Calculated properties

compound & case & theory & remark & NQCC C_Q for ¹⁷O [MHz] & electric field gradient asymmetry parameter \\
\hline
amorphous InGaZnO4 (cooled at 3 K/ps) & O atom (bonded to 2 In, 1 Ga and 1 Zn; 3.00 Å from the defect) at interstitial H (charge -1; as a hydroxyl; nearest metals Ga at 2.4 Å, Ga at 2.4 Å, In at 2.6 Å, In at 2.7 Å and In at 2.9 Å) & DFT (r2SCAN) & such values missed their lab check; a learned potential made the glass; metals trap two of the electrons, and in HSE06 such forms are almost never as stable as charge +1 & 3.19 & 0.66 \\